Computed values

We ran r²SCAN+rVV10 on the band of the Si-O stretch of O bonded to Hf and Si (mixed with the bend of OH bonded to Hf and Si; Si-O stretch of OH bonded to Si; the lower in wavenumber of 2 such; one mode per cell) at the reacting site before the step O-H* + (O)2HfCl2* → (O)3HfCl* + HCl (earlier: HfCl4 binds at O-H and loses Cl as HCl, then the grafted group loses Cl as HCl to another O-H) on amorphous SiO2 surface carrying 4.1 × 10¹⁴ OH/cm² (1.5 nm² cell) (remark: such values missed their lab check in r2SCAN+rVV10; one small patch, and a learned potential made the glass) and found that its harmonic frequency is 1016 1/cm. When the band of the antisymmetric deformation of CH3 bonded to C (mixed with the scissor of CH2 bonded to two C; 2 modes per cell) at the reacting site after the step O-H* + Si(nPr)Cl3 → O-Si(nPr)Cl2* + HCl on (-111) facet of monoclinic HfO2 hydroxylated to 2.3 terminal and 2.3 bridging OH sites per nm² (1.3 nm² cell) is calculated with r²SCAN+rVV10 (remark: such values missed their lab check in r2SCAN+rVV10; the product may have lower forms), the mean harmonic wavenumber weighted by IR intensity is 1491 1/cm and the harmonic frequency with H replaced by D is 1081 1/cm. We ran rev-vdW-DF2 on the band of the symmetric Ga-C stretch of CH3 bonded to Ga (one mode per cell) at the reacting site after the step GaMe3 → GaMe2* + Me* on bare Ru(0001) (1.0 nm² cell) (remark: such values missed their lab check in r2SCAN+rVV10; the product may have lower forms) and found that its harmonic frequency is 487 1/cm. We ran r²SCAN+rVV10 on the band of the N-H stretch of weakly hydrogen-bonded NH2 bonded to Hf and Si (the higher in wavenumber of 2 such; one mode per cell) at the reacting site after the step N-H* + HfBr4 → N-HfBr3* + HBr on NH2/NH-terminated β-Si3N4(0001) (6.0 NH2 nm⁻², 6.0 NH nm⁻²) (1.5 nm² cell) (remark: such values missed their lab check in r2SCAN+rVV10; the product may have lower forms) and found that its harmonic frequency is 3518 1/cm and its harmonic frequency with H replaced by D is 2576 1/cm. We ran r²SCAN+rVV10 on the band of the skeletal bend at CH bonded to two C and Si (mixed with the skeletal bend at CH bonded to two C; the higher in wavenumber of 2 such; one mode per cell) at the reacting site after the step Si-H* + CoCp2 → Si-C5H5* + CoH(C5H5) on Si(100)-(2×1), with one H on each dimer atom (1.2 nm² cell) (remark: the product may have lower forms) and found that its harmonic frequency is 843 1/cm. We ran r²SCAN+rVV10 on a gain peak (mostly the antisymmetric C-H stretch of CH3 bonded to Si; the lower in wavenumber of 2 such) in the infrared difference spectrum (after less before, reacting groups only, field normal to the surface, 20 cm-1 line width) of the step O-H* + SiMe3(NMe2) → O-SiMe3* + HNMe2 on hydroxylated bixbyite Y2O3(111), with 3.1 bridging OH per nm² (1.9 nm² cell) (remark: such values missed their lab check in r2SCAN+rVV10; the product may have lower forms) and found that its harmonic frequency is 3025 1/cm. When a germanium monovacancy next to the oxygen interstitial in zinc-blende SiGe (an ordered alloy, charge 0, C2v symmetry, local vibrational mode: the 2nd highest of 5, mostly of atoms other than the defect's O) is calculated with HSE06 at r²SCAN's lattice, the harmonic mode frequency ω (64-site supercell, Brillouin zone sampled at one point) is 545 1/cm. When substitutional carbon on the arsenic site next to the hydrogen interstitial in cubic boron arsenide (charge 0, C3v symmetry, local vibrational mode: the 9th highest of 9, degenerate, in a phonon gap) is calculated with r2SCAN (remark: its lab check passed, but had no case like this), the harmonic vibrational frequency is 423 1/cm, the ω_harm (¹²C → ¹³C at the defect's C) is 417 1/cm and the harmonic vibrational wavenumber after ¹¹B → ¹⁰B isotope substitution at a site 1.42 Å from the H of the defect is 433 1/cm. When substitutional nitrogen on the oxygen site next to the hydrogen interstitial in Cu2O (copper(I) oxide) (Pn-3m, no. 224) (charge 0, Cs symmetry, local vibrational mode: the 2nd highest of 5, a bend or wag of H across its bond to N) is calculated with r2SCAN (remark: the structure may be metastable in r2SCAN), the harmonic vibrational frequency is 887 1/cm and the harmonic frequency ω with nitrogen-15 substituted for the defect's nitrogen-14 atom is 886 1/cm. When the band of the Mo-N stretch of N bonded to two C and two Mo (mixed with the skeletal bend at N bonded to two C and two Mo; one mode per cell) at the reacting site after the step NMe2* → MeN=CH2* + H* (earlier: NMe2 is adsorbed alone) on clean (110) surface of molybdenum (1.1 nm² cell) is calculated with rev-vdW-DF2 (remark: such values missed their lab check in r2SCAN+rVV10; the product may have lower forms), the harmonic frequency is 423 1/cm. We ran HSE06 at r²SCAN's lattice on substitutional nitrogen on the oxygen site next to substitutional titanium on the indium site in cubic indium(III) oxide (charge 0, C1 symmetry, local vibrational mode: the 3rd highest of 3, mostly of atoms other than the defect's N, in a phonon gap) (remark: its lab check passed, but had no case like this; the structure may be metastable in r2SCAN; may lie within the host's longitudinal optical band) and found that its harmonic vibrational frequency is 264 1/cm. When Mg on Ti's site next to interstitial H in anatase TiO2 (I41/amd) (charge -1, C1 but nearly Cs symmetry, local vibrational mode: the highest of 2, mainly a stretch of O-H) is calculated with RPBE at r²SCAN's lattice, the harmonic vibrational frequency is 3551 1/cm. We ran PBEsol on the band of the antisymmetric C-H stretch of CH3 bonded to N (the higher in wavenumber of 2 such; 11 modes per cell) at the reacting site after the step Hf(NMe2)4 → Hf(NMe2)3* + NMe2* on bare Ge(100), with buckled dimers (p(2×2)) (1.3 nm² cell) (remark: another conformer than in r2SCAN+rVV10; the product may have lower forms) and found that its mean harmonic wavenumber weighted by IR intensity is 2970 1/cm. We ran PBEsol on the band of the O-H stretch of OH bonded to two Zr (4 modes per cell) on hydroxylated monoclinic ZrO2(001), with 7.5 bridging OH per nm² (1.1 nm² cell) (remark: such values missed their lab check in r2SCAN+rVV10) and found that its mean harmonic wavenumber weighted by IR intensity is 3703 1/cm.